DFT results

formula	symmetry	functional	result
Hf3Ir2Ga3	P-62m, #189	r2SCAN meta-GGA	interband ε2 (3 eV) 16; interband ε2 (5 eV) 12
La2Rh3IrSn4	P-4m2, #115	r2SCAN meta-GGA	interband ε2 (0.5 eV) 61; interband ε2 (0.75 eV) 50; interband ε2 (1 eV) 33; interband ε2 (1.25 eV) 23; interband ε2 (1.5 eV) 16; interband ε2 (2 eV) 15
NbWCr4	F-43m	r2SCAN meta-GGA	interband ε2 (3 eV) 23; interband ε2 (5 eV) 21
Ag3Sn	Fm-3m, #225	r2SCAN meta-GGA	interband ε2 (0.5 eV) 27; interband ε2 (0.75 eV) 31; interband ε2 (1 eV) 14; interband ε2 (1.25 eV) 15; interband ε2 (1.5 eV) 20; interband ε2 (2 eV) 28
Ti2Fe3Ge2	R3m	r2SCAN meta-GGA	interband ε2 (0.5 eV) 40; interband ε2 (0.75 eV) 42; interband ε2 (1 eV) 32; interband ε2 (1.25 eV) 27; interband ε2 (1.5 eV) 25; interband ε2 (2 eV) 23
Sc3Hf4NbN8	R-3m, #166	r2SCAN meta-GGA	interband ε2 (3 eV) 2.2; interband ε2 (5 eV) 4.0
Mg3Zn9Ga2	Immm, #71	r2SCAN meta-GGA	interband ε2 (3 eV) 11; interband ε2 (5 eV) 2.0
Ta6O13	C2/m, #12	r2SCAN meta-GGA	interband ε2 (3 eV) 2.1; interband ε2 (5 eV) 2.1